compound & symmetry & theory & result \\
\hline
MgZnAl6 & Amm2 & r²SCAN & average Bader volume of Mg 5.8 Å³; average Bader volume of Zn 19.2 Å³; average Bader volume of Al 17.8 Å³ \\
Fe2PtCl8 & C2/m & r²SCAN+U+rVV10 & average Bader volume of Fe 10.9 Å³; average Bader volume of Pt 21.8 Å³; average Bader volume of Cl 30.0 Å³ \\
Nb$_{2}$CuSn & P4/mmm, #123 & r²SCAN & average Bader volume of Nb 16.3 Å³; average Bader volume of Cu 15.1 Å³; average Bader volume of Sn 21.0 Å³ \\
ZnGaSn & F-43m & r²SCAN & average Bader volume of Zn 16.5 Å³; average Bader volume of Ga 20.9 Å³; average Bader volume of Sn 26.9 Å³ \\